DFT results

gaseous iPr-fmd, name: the neutral radical of the N,N'-diisopropylformamidinato ligand | ωB97M-V//ωB97X-D3(BJ) | N 2p weight in the hole orbital created by vertical ionization: 83 % | C 2p weight in the hole orbital created by vertical ionization: 12 % | RMS radius of the vertically ionized orbital: 1.9 Å
a-In–Ga–Zn–O with cation ratio In:Ga:Zn = 3:2:1, Ga atom (with a share of the trapped electrons; neighbours O at 1.88, 1.92 and 1.94 Å; nearest metal In at 2.62 Å; 2.08 Å from the defect) at an O vacancy holding one H (charge -1; as H on metal; the missing O was bonded to 2 In, 1 Ga and 1 Zn; nearest metals Ga at 2.1 Å, In at 2.1 Å, Zn at 2.4 Å, In at 2.5 Å and In at 3.6 Å) | LAK on r²SCAN geometries (remark: such values missed their lab check; a learned potential made the glass; metals trap two of the electrons, and in HSE06 such forms are almost never as stable as charge +1; includes a lasting rearrangement of the glass) | nuclear quadrupole coupling constant C_Q of ⁷¹Ga: 46.6 MHz | quadrupolar asymmetry parameter η_Q: 0.33
SiH3(NMe2) adsorbed on Si(100)-(2×1), with one NH2 and one H on each dimer, and every NH2 on the same side of the row, molecularly adsorbed at 0.85 per nm² | r²SCAN+rVV10 | Q_Bader(adsorbate), net: -0.01 e | vacuum energy level shift on adsorption: -0.03 eV
reaction WO2I2* → WO2I* + I* on tetragonal WSi2(112) | non-spin-polarized r²SCAN+rVV10//rev-vdW-DF2 (remark: the same calculation in rev-vdW-DF2 missed its lab check; these minima needn't be the lowest) | ΔE‡_fwd relative to the local minimum adjoining the TS on the reactant side: 0.039 eV | reverse E_a from the product-side minimum next to the TS: 0.643 eV
ferroelectric LiTaO3 (R3c), Na-on-Li substitution | r2SCAN meta-GGA | unpaired electron number in the q = +4 state: 0.0 | unpaired electron number in the q = +3 state: 1 | unpaired electron number in the q = +2 state: 0.0 | unpaired electron number in the q = +1 state: 1 | unpaired electron number in the q = 0 state: 0.0
hydrogenated amorphous silicon carbonitride (SiCN:H) with 39% H (modelled as Si36N22C28H54), reaction Si-N + HCl → Si-Cl + H-N of one molecule with one Si-N bond, at one 1.77 Å bond picked as typical, with the attacked Si bonded to 3 N and 1 C, and the leaving N to 3 Si at angles of 118° and 122° to the bond | r²SCAN+rVV10 (remark: not checked against measurements; the glass is a bond-switching model; the molecule is no longer intact at the start) | E(pre-reaction complex) − E(empty glass) − E(free molecule): -0.51 eV
Hf0.5Zr0.5O2 (polar orthorhombic Pca2₁) doped with Al on 18.8% of the cation sublattice and charge-balanced by vacancies on 4.69% of O sites, zero external stress, random alloy modelled by one Hf13Zr13Al6O61 SQS | r²SCAN+rVV10 | effective CN of Al: 4.5 | mean bond distance of Al to its bonded neighbours: 1.849 Å | effective CN of Hf: 6.3 | mean bond distance of Hf to its bonded neighbours: 2.110 Å | effective CN of Zr: 6.6 | mean bond distance of Zr to its bonded neighbours: 2.138 Å
amorphous SiO2 surface with 4.1 OH groups per nm², band of the antisymmetric C-H stretch of CH3 bonded to C (4 modes per cell) at the reacting site after the step O-H* + O-Hf(NEtMe)3* → (O)2Hf(NEtMe)2* + HNEtMe (earlier: Hf(NEtMe)4 binds at O-H and loses NEtMe as HNEtMe), slab model with a cell area of 1.5 nm² | rev-vdW-DF2 (remark: such values missed their lab check in r2SCAN+rVV10; one small patch, and a learned potential made the glass; the product may have lower forms) | intensity-weighted harmonic frequency ΣI_iω_i/ΣI_i: 3013 cm⁻¹